| Compound | Functional | Calculated least direct gap [eV] | lab value |
|---|---|---|---|
| chalcopyrite InGaP2 | DFT-HSE06 | 2.04 | Ga0.5In0.5P (alloy, F-43m): band gap = 1.92 eV (298 K, totally disordered alloy, near 1:1 Ga:In) |